Na3Sr2UTe6 (space group C2/m); r2SCAN+rVV10; ΔEf -1.37 eV per atom
GaMnSn (space group I4/mmm); r2SCAN meta-GGA; ΔEf -0.08 eV per atom
PaRb3S8 (space group I-42m); r2SCAN+rVV10; ΔEf -1.20 eV per atom
RbMgBr3 (space group P63/mmc); r2SCAN+rVV10; ΔEf -1.85 eV per atom
RbInThCl6 (space group P-31c); r2SCAN+rVV10; ΔEf -2.13 eV per atom
CuIP4Se4 (space group Cmce); r2SCAN+rVV10; ΔEf -0.16 eV per atom
BiLa2 (space group I4/mmm); r2SCAN+rVV10; ΔEf -0.93 eV per atom
AlNa3Sb2 (space group Ibam); r2SCAN+rVV10; ΔEf -0.49 eV per atom
LiNbO3 (lithium niobate) (space group Amm2); r2SCAN meta-GGA; ΔEf -2.71 eV per atom [measured: LiNbO3 (R3c): formation enthalpy = -1338 kJ/mol]
Ga7IrLa2 (space group P-4m2); r2SCAN meta-GGA; ΔEf -0.62 eV per atom
AlLaPt (space group Pbcm); r2SCAN meta-GGA; ΔEf -1.07 eV per atom
CrLi3Mn3O8 (space group C2/m); r2SCAN+U; ΔEf -2.12 eV per atom
Ni3O14P4 (space group P1); r2SCAN+U; ΔEf -1.93 eV per atom
SnSO4 (stannous sulfate) (space group P21/c); r2SCAN meta-GGA; ΔEf -1.46 eV per atom [measured: SnSO4 (Pnma): formation enthalpy = -887 kJ/mol (298.15 K)]
BiSb2Sc6Se3 (space group C2/m); r2SCAN meta-GGA; ΔEf -1.40 eV per atom
Ca2Ni3P4 (space group P-4m2); r2SCAN meta-GGA; ΔEf -0.91 eV per atom
AlBa4Mg3 (space group P4/mmm); r2SCAN meta-GGA; ΔEf -0.06 eV per atom
Al3Ca3MnSi2 (space group P-62m); r2SCAN meta-GGA; ΔEf -0.40 eV per atom
Cr2Pu3N6 (space group I4/mmm); r2SCAN meta-GGA; ΔEf -1.24 eV per atom
Ba5Ca2Ta3O15 (space group I4/m); r2SCAN meta-GGA; ΔEf -3.22 eV per atom
C15H17NO4 (space group P21); r2SCAN+rVV10; ΔEf -0.24 eV per atom
CoCu5Ni4 (space group C2/m); r2SCAN meta-GGA; ΔEf 0.07 eV per atom
Eu2MgTaO6 (space group P21/c); r2SCAN meta-GGA; ΔEf -3.31 eV per atom
AgO2Y (space group Pnma); r2SCAN meta-GGA; ΔEf -2.42 eV per atom